First-principles data

DFT (r2SCAN) predicts that CoRhP (Pnma) has a number of electrons in occupied 3d states per Co atom of 7.9, an occupied Co 3d band centre relative to E_F of -2.35 eV, a number of electrons in occupied 4d states per Rh atom of 8.2, an occupied Rh 4d band centre relative to E_F of -3.14 eV, a number of electrons in occupied 3p states per P atom of 3.5 and an occupied P 3p band centre relative to E_F of -6.03 eV.

DFT (r2SCAN) predicts that Ce2Np2S7 (#44) has a number of electrons in occupied 5d states per Ce atom of 1.9, a number of electrons in occupied 4f states per Ce atom of 1.1, an occupied Ce 4f band centre relative to E_F of -0.68 eV, a number of electrons in occupied 6d states per Np atom of 2.2, a number of electrons in occupied 5f states per Np atom of 4.0 and an occupied Np 5f band centre relative to E_F of -1.13 eV.

r2SCAN+rVV10 gives Bi5Sr3 (#43) a number of electrons in occupied 6s states per Bi atom of 1.9, an occupied Bi 6s band centre relative to E_F of -10.83 eV, a number of electrons in occupied 6p states per Bi atom of 3.8 and an occupied Bi 6p band centre relative to E_F of -2.40 eV.

DFT (r2SCAN) predicts that ClH2O2Sm (#62) has a number of electrons in occupied 5d states per Sm atom of 1.2, an occupied Sm 5d band center relative to the valence band maximum of -2.57 eV, a number of electrons in occupied 2p states per O atom of 4.9, an occupied O 2p band center relative to the valence band maximum of -2.53 eV, a number of electrons in occupied 1s states per H atom of 0.3 and an occupied H 1s band center relative to the valence band maximum of -5.25 eV.

DFT (r2SCAN) predicts that LaNdO7Zr2 (#74) has a number of electrons in occupied 5d states per La atom of 1.1, an occupied La 5d band center relative to the valence band maximum of -2.33 eV, a number of electrons in occupied 4f states per La atom of 0.2, an occupied La 4f band center relative to the valence band maximum of -1.26 eV, a number of electrons in occupied 5d states per Nd atom of 1.1 and an occupied Nd 5d band center relative to the valence band maximum of -2.32 eV.

DFT (r2SCAN) predicts that Sb2ScZr3 (#107) has a number of electrons in occupied 3d states per Sc atom of 1.9, an occupied Sc 3d band centre relative to E_F of -1.66 eV, a number of electrons in occupied 4d states per Zr atom of 3.2, an occupied Zr 4d band centre relative to E_F of -1.66 eV, a number of electrons in occupied 5s states per Sb atom of 1.5 and an occupied Sb 5s band centre relative to E_F of -10.18 eV.

DFT (r2SCAN) predicts that CaIrGaSn (Cmc21) has a number of electrons in occupied 5d states per Ir atom of 8.3, an occupied Ir 5d band centre relative to E_F of -2.60 eV, a number of electrons in occupied 4s states per Ga atom of 1.3, an occupied Ga 4s band centre relative to E_F of -6.49 eV, a number of electrons in occupied 4p states per Ga atom of 2.4 and an occupied Ga 4p band centre relative to E_F of -3.14 eV.

DFT (r2SCAN) gives δ-lithium aluminum oxide a number of electrons in occupied 3p states per Al atom of 0.7, an occupied Al 3p band center relative to the valence band maximum of -3.86 eV, a number of electrons in occupied 2p states per O atom of 5.3 and an occupied O 2p band center relative to the valence band maximum of -2.37 eV.

r2SCAN+rVV10 predicts that C12H16Cl2N4O5 (P-1) has a number of electrons in occupied 2p states per C atom of 2.5, an occupied C 2p band center relative to the valence band maximum of -5.39 eV, a number of electrons in occupied 1s states per H atom of 0.5, an occupied H 1s band center relative to the valence band maximum of -6.81 eV, a number of electrons in occupied 2p states per O atom of 4.7 and an occupied O 2p band center relative to the valence band maximum of -4.04 eV.

DFT (r2SCAN) predicts that Ge3IrLa4 (#25) has a number of electrons in occupied 4s states per Ge atom of 1.3, an occupied Ge 4s band centre relative to E_F of -8.42 eV, a number of electrons in occupied 4p states per Ge atom of 2.8 and an occupied Ge 4p band centre relative to E_F of -2.41 eV.

r2SCAN+rVV10 predicts that C3H3CuN2 (P21/c) has a number of electrons in occupied 1s states per H atom of 0.6 and an occupied H 1s band center relative to the valence band maximum of -6.68 eV.

DFT (r2SCAN) gives MgAg3Al3 (R-3) a number of electrons in occupied 4d states per Ag atom of 9.8, an occupied Ag 4d band centre relative to E_F of -5.82 eV, a number of electrons in occupied 3p states per Al atom of 2.6 and an occupied Al 3p band centre relative to E_F of -3.15 eV.